Calculated properties

K<sub>4</sub>FeP<sub>2</sub>S<sub>8</sub> (P-1) | r2SCAN+rVV10 | electron DOS effective mass: 2.7 m_e | effective conduction band density of states (300 K): 1.1e+20 cm⁻³ | separation between the lowest conduction band and the next one of the same spin: 0.76 eV | energy distance to the bottom of the conduction band of opposite spin: 0.54 eV | effective hole mass: 12 m_e | density of states effective mass of holes: 6.5 m_e
Ca<sub>4</sub>MgCu (F-43m) | r2SCAN | Drude plasma energy ħΩ_p: 2.54 eV | root-mean-square Fermi velocity: 2.89 ×10⁵ m/s | ρ<sub>0λ</sub> product: 23.4 ×10⁻¹⁶ Ω m²